A neutral vacant Ta site (VTa) in Cu3TaZn2 (space group P4/mmm) (24 atoms per supercell, pure elements as reference) was studied in MACE-MPA-0 (machine-learned potential), where its E_f equals 2.18 eV. Within MACE-MPA-0+D3(BJ) (machine-learned potential), the neutral P self-interstitial (P_i) in AsGa2In5P6 (space group R3m) (42 atoms per supercell, pure elements as reference) is found to have an E_f of 1.65 eV.